We ran PBE+D3(BJ) on a 2D sheet of ordered GaSe0.5S0.5 in P-3m1 (number of layers: 4) and found that its electron affinity is 4.1 eV. We ran DFT (PBEsol) on the (110) face of thortveitite (scandium pyrosilicate) (t_film = 15.2 Å) and found that its electron affinity is 3.1 eV. When the (10-10) surface of wurtzite InP in P63mc (3.6 Å film) is calculated with HSE06@PBE, the electron affinity is 3.3 eV. In the lab, InP (F-43m) shows an electron affinity of 4.4 eV (approximate value). When a CuPt-ordered Ga0.5Al0.5As(11-20) slab (t_film = 18.0 Å) is calculated with HSE06@PBE, the electron affinity is 4.0 eV. When a magnesium monoxide(110) slab (t_film = 4.5 Å) is calculated with DFT (PBEsol), the electron affinity is 3.2 eV. Experiment gives MgO (rocksalt, Fm-3m) an electron affinity of 0.85 eV (300 K). When a 2D sheet of SrSbSe3 is calculated with MS2, the electron affinity is 4.4 eV. When a 2D sheet of gallium monotelluride is calculated with revPBE+D3(BJ), the electron affinity is 3.7 eV. We ran DFT-LDA on a 2D sheet of ScAgP2S6 in P-31c (1-layer slab) and found that its electron affinity is 4.3 eV. We ran LDA+U on the (11-20) surface of delafossite CuInO2 in R-3m (10.1 Å film) and found that its electron affinity is 4.9 eV. We ran AM05 on an ordered Ga0.8Al0.2As(010) slab in Cm (t_film = 6.1 Å) and found that its electron affinity is 4.6 eV. We ran DFT (PBE) on a thallium monoiodide(001) slab in Fm-3m (t_film = 10.7 Å) and found that its electron affinity is 2.9 eV. When TlI (Cmcm) is measured, the electron affinity is 3 eV (p-type). When the (010) surface of SiO2 in Pna21 (10.6 Å film) is calculated with DFT (PBE), the electron affinity is 4.3 eV. Experimentally, SiO2 (amorphous) has an electron affinity of 0.9 eV (298 K). We ran DFT (PBE) on a KYC4(010) slab in C2/m (t_film = 7.7 Å) and found that its electron affinity is 3.0 eV. We ran HSE03 on a 2D sheet of diantimony tritelluride in Pnma (number of layers: 2) and found that its electron affinity is 4.0 eV. We ran DFT-LDA on an yttrium orthotantalate(100) slab in P21 (t_film = 15.3 Å) and found that its electron affinity is 4.3 eV. When an ordered Zr0.5Hf0.5O2(010) slab in P21/m (t_film = 3.4 Å) is calculated with HSE06@PBE, the electron affinity is 2.1 eV.